Calculated properties

* orthorhombic VW2NbS8 [Pmm2], +2% strain along the [100] axis, no transverse cell relaxation: PBE+D3(BJ) electronic density of states near the Fermi level (within about 0.4 eV) 0.298 states/eV per atom, spin polarization near EF -16.90 %, elastic strain energy 4.151 meV atom⁻¹, uniaxial normal stress (compression negative) 3.959 GPa
* orthorhombic AuIn [Cmmm]: PBE volume 21.7 A^3/atom